{"compound": "Be3HgTe4", "space_group": "P-43m", "system": "+3% biaxial strain parallel to (110)", "method": "r2SCAN", "V/N [Å³ per atom]": 26.7}